First-principles data

PET-OMat-S (machine-learned potential) predicts that a neutral titanium vacancy defect (11-fold site) in Ti₅GeSi₂ (space group Fmmm, orthorhombic) (32-atom cell, from the pure elements) has a formation enthalpy of 2.85 eV.
r²SCAN+D3(BJ) predicts that Zr2TiSnS2Se6 (space group P1) has a density of states within about 0.4 eV of the Fermi energy of 0.175 states/eV per atom.
r²SCAN+rVV10 gives a (110)-oriented surface of TiPd (space group P4/mmm, tetragonal) (15.8 Å film) an electron work function of 4.19 eV.
rev-vdW-DF2 gives MnBiS₂Br (space group C2/m, monoclinic) (remark: not the ground state) a maximum spin magnetic moment on a single atom of 4.339 Bohr magnetons.
DFT (PBEsol) gives Y₅GaGe₃ (space group Cm, monoclinic) a theoretical band gap of 0.00 eV.
optB88-vdW gives Sr₃Zn₈Ga₃ (space group P-1, triclinic) a density of states within about 0.4 eV of the Fermi energy of 0.424 states/eV per atom.
MACE-MPA-0 (machine-learned potential) predicts that a neutral Co-on-Pt antisite in Co2PtNi (space group P4/mmm) (32-atom cell, from the pure elements) has a formation enthalpy of 0.41 eV.
r2SCAN meta-GGA gives a neutral nitrogen vacancy defect (site 1 of 3) in ordered Hf₀.₅Zr₁.₅N (space group Cmmm, orthorhombic) (24-atom cell) a density of states within about 0.4 eV of the Fermi energy of 0.540 states/eV per atom.
DFT (PBEsol) gives ordered InP₀.₅Sb₀.₅ (space group P-3m1, trigonal) a density of states within about 0.4 eV of the Fermi energy of 0.430 states/eV per atom.
DFT (PBEsol) predicts that bismuth substituting for polonium in FrLiZnPo₂ (space group I-4m2, tetragonal) (1 in 10) has a net spin magnetic moment per cell of 1 Bohr magnetons and a maximum spin magnetic moment on a single atom of 0.249 Bohr magnetons.
HSE06 hybrid DFT gives lead substituting for cobalt in PtCoO₂ (space group R-3m, rhombohedral) (1 in 7) a density of states within about 0.4 eV of the Fermi energy of 0.185 states/eV per atom.
HSE06 hybrid DFT predicts that platinum substituting for germanium in double perovskite MgLa₂GeO₆ (1 in 4) has a theoretical widest DOS gap near the Fermi level E_F of 5.070 eV and a theoretical highest occupied to lowest unoccupied eigenvalue gap of 5.070 eV.